Simulation summary

DD-PBE0 on HSE06 geometries run on C [No. 227], substitutional antimony impurity, charge 0, spin 1/2, about C3v symmetry, nucleus: C with 4 C at 1.54 Å, 4.65 Å from the atom with the most spin, mean of 3 alike (remark: the cell is far too small for this state) finished: isotropic ¹³C hyperfine coupling constant = 35.7 MHz, anisotropic ¹³C HFC A_aniso (A∥ = A_iso + 2A_aniso) = 0.19 MHz, atomic spin population (Voronoi partitioning) = 0.006 electrons